Calculated properties

At the rev-vdW-DF2//r²SCAN+rVV10 level, the removal of one surface atom as NH3(g) on initially bare ZrN(100), after adsorbing 19.1 H per nm² (0.84 nm² cell) (remark: not checked against measurements; a rebuilt layer, which a real surface needn't reach; an upper bound) shows a removal energy of the most easily removed site found, with surface species providing any ligands of 1.47 eV. According to PBEsol ΔSCF on r²SCAN+rVV10 geometries, a Zr atom (bonded to 4 Cl, and to 2 F of the surface) of intact adsorbed ZrCl4 on Si(100)-(2×1):F with F–Si–Si–F dimers (surface concentration Γ = 0.85 nm⁻²) (remark: its lab check passed, but had no case like this; its calibration, in a metal, may not carry over; at best metastable, as a reacted form is lower; less sure, as electrons probably drifted into a level that the hole pulls down; less sure for a transition metal in a compound) has a Zr 3d5/2 binding energy (referenced to the vacuum level of the adsorbate-free surface, calibrated to one measured line) of 187.92 eV. At the PBEsol ΔSCF on r²SCAN+rVV10 geometries level, a Zr atom (in C6H18N3O3Zr; bonded to 3 N, and to 2 O of the surface) of the adsorbed product of the step O-Zr(NMe2)3* + O3 → O-Zr(NMe2)2(NMeCH2-OOOH)* (earlier: Zr(NMe2)4 binds at O-H and loses NMe2 as HNMe2) on α-cristobalite SiO₂ (101) with silanol number α_OH = 4.9 nm⁻² (single silanols) (surface concentration Γ = 0.61 nm⁻²) (remark: not checked against measurements; the product may have lower forms; less sure for a transition metal in a compound) shows a Zr 3d5/2 XPS binding-energy shift relative to Zr bonded to 4 N in gas-phase tetrakis(dimethylamino)zirconium of 1.19 eV. At the r²SCAN-D4/SMD//B3LYP-D4 with no outer waters and a literature proton hydration energy level, the aqueous half-reaction [Ti(NH3)(H2O)6]⁴⁺ + e⁻ ⇌ [Ti(NH3)(H2O)5]³⁺ + H2O (remark: the same calculation in ωB97M-V/SMD missed its lab check; the method's mean absolute error on like measurements is 0.26 V) shows a standard half-cell reduction potential versus SHE of 1.59 V.